HSE gives ε-MoO3 a calculated widest gap in the density of states around E_F of 3.283 eV and a calculated ε(lowest unoccupied) − ε(highest occupied) of 3.283 eV. Experimentally, MoO3 (Pnma) has an optical gap of 3.05 eV (approximate).
HSE gives tungsten on the chromium site (W_Cr) in CrTi2MoN4 (P3m1, No. 156) (1 of 4 replaced) (remark: doubtful: it includes the strain energy of another functional's geometry) an energy of substitution of -1.47 eV.
r²SCAN gives Nb4Ru (R-3m) a V/N of 16.9 Å^3/atom.
GGA-PBEsol predicts that CaZnGe2N4 (I-4, No. 82) has a bulk elastic modulus of 138 GPa.
HSE predicts that the (010) surface of Ag2SiSeTe2 (Cmc21) (3.7 Å film) has a calculated bandgap energy of 2.34 eV.
mBEEF predicts that a neutral vanadium vacancy defect (Va_V) (next to 4 Mo and 4 V) in V3Mo (Fm-3m, No. 225) (calculated in a cell of 32 atoms) has an average DOS within approximately ±0.4 eV of the Fermi level of 1.268 states/eV per atom.
r²SCAN gives neutral interstitial carbon (C_i) in Nb3Ru5Co2Ag2 (Pm, No. 6) (24-atom cell, chemical potentials of the pure elements) (remark: doubtful) an E_f of 0.49 eV.
GGA-PBEsol predicts that I substituting for S (site 2 of 3) in Ag3PS4 (Pmn21) (1 in 16) has a total spin moment per cell of 1 Bohr magnetons and a max. atomic spin moment m_s of 0.177 Bohr magnetons.
HSE gives the MoCoGa (110) surface (I4mm, No. 107) (13.7 Å thick film) an average DOS within approximately ±0.2 eV of the Fermi level of 0.362 states/eV per atom, a spin polarization around the Fermi energy of -23.26 % and a max. atomic spin moment m_s of 1.892 Bohr magnetons.
HISS+SOC gives a slab model of the (100) surface of SrAu2Al2 (film thickness ~9 Å, plane indexed on the ordered lattice) an electron work function of 3.74 eV.
r²SCAN gives the Cd3ZnSe3Te (010) surface (Cm, No. 8) (8.6 Å thick film) a calculated bandgap energy of 2.01 eV.
r²SCAN predicts that the MgV4S8 (001) surface (F-43m, No. 216) (14.6 Å thick film) has an electron affinity χ of 5.50 eV.
MS0 gives the Pt4Sn (110) surface (I4/m, No. 87) (8.9 Å thick film) (remark: doubtful: it includes the strain energy of another functional's geometry) an E_surf of 1.85 J/m^2.
r2SCAN+SOC predicts that a neutral zirconium vacancy defect (Vac_Zr) (site 3 of 3) in HfZr3Sb2As2 (P3m1, No. 156) (calculated in a cell of 32 atoms) has an average DOS within approximately ±0.4 eV of the Fermi level of 0.417 states/eV per atom.
HSE gives iron on the manganese site (Fe_Mn) in Mn2Ni5Si (Pbam, No. 55) (1 of 8 replaced) (remark: doubtful: it includes the strain energy of another functional's geometry) an energy of substitution of 0.21 eV.
PET-OMAD-S (machine-learned potential) predicts that InGaAl6Sb8 (Cm) has a bulk elastic modulus of 51 GPa.
PBEsol+D3(BJ) gives Ba4Zn2In (R-3m, No. 166) a calculated bandgap energy of 0.00 eV.
HISS predicts that nickel on the iron site (Ni_Fe) in Rb3FeO3 (C2/m, No. 12) (1 of 4 replaced) has a calculated widest gap in the density of states around E_F of 3.790 eV, a calculated ε(lowest unoccupied) − ε(highest occupied) of 3.790 eV, a total spin moment per cell of 2 Bohr magnetons and a max. atomic spin moment m_s of 3.938 Bohr magnetons.
r²SCAN predicts that the neutral niobium self-interstitial (Nb_i) in NiNbGe2 (P4/nmm, No. 129) (calculated in a cell of 32 atoms) (remark: doubtful) has a total spin moment per cell of 1.754 Bohr magnetons.
MS-B86bl predicts that CoPdNi4 (P4mm, No. 99) has an average DOS within approximately ±0.4 eV of the Fermi level of 1.038 states/eV per atom, a spin polarization around the Fermi energy of -67.48 % and a max. atomic spin moment m_s of 1.940 Bohr magnetons.
PBEsol+D3 gives the InAl2AsSb2 (100) surface (Imm2, No. 44) (10.8 Å thick film) (remark: doubtful: it includes the strain energy of another functional's geometry) an E_surf of 0.77 J/m^2.
HSE predicts that the (100) surface of GaB4As5 (Imm2) (6.9 Å film) has an IP of 5.66 eV.
r2SCAN+SOC gives bismuth on the tin site (Bi_Sn) in La5Ir2Sn (Fmmm, No. 69) (1 of 4 replaced) an energy of substitution of -0.37 eV.
BEEF-vdW predicts that Ti4InN2Se (Amm2, No. 38) has an average DOS within approximately ±0.4 eV of the Fermi level of 0.538 states/eV per atom.
r²SCAN gives Ba4Bi2O (P21/m, No. 11) an a-axis length of 7.428 angstrom, a unit-cell parameter b of 7.740 angstrom and a lattice constant c of 10.46 angstrom.
HSE predicts that Sr4CaCdAl14 (I-42m, No. 121) (remark: doubtful: it includes the strain energy of another functional's geometry) has an E_f of -0.21 eV per atom.
SCAN+rVV10 predicts that a neutral sulfur vacancy defect (Vac_S) (next to 2 Nb and 1 Ta) in Ta2NbMoS8 (Pmm2, No. 25) (calculated in a cell of 24 atoms) has an average DOS within approximately ±0.4 eV of the Fermi level of 0.387 states/eV per atom.
r2SCAN+SOC predicts that the La2Pd2Sn (100) surface (P4/mbm, No. 127) (3.9 Å thick film) (remark: doubtful) has an average DOS within approximately ±0.2 eV of the Fermi level of 0.910 states/eV per atom.
HSE12 predicts that phosphorus on the oxygen site (P_O) in YCu2O4 (C2/c, No. 15) (1 of 16 replaced) (remark: doubtful: the cell isn't fully relaxed) has an average DOS within approximately ±0.4 eV of the Fermi level of 0.000 states/eV per atom, a total spin moment per cell of 5 Bohr magnetons and a max. atomic spin moment m_s of 0.747 Bohr magnetons.
r²SCAN gives a neutral nickel vacancy defect (Vac_Ni) in La2FeNiGe4 (Amm2, No. 38) (calculated in a cell of 32 atoms) a mean outward NN displacement Δr around the defect of -0.003 angstrom and a maximum atomic displacement in the host lattice of 0.107 angstrom.
GGA-PBEsol gives Hf4GeC2P (P-6m2, No. 187) an average DOS within approximately ±0.4 eV of the Fermi level of 0.317 states/eV per atom.
GGA-PBEsol gives the (110) surface of LaNb2O6 (C2/m) (11.0 Å film) (remark: doubtful: the reference from which the result counts may be unsound) an E_surf of 0.76 J/m^2.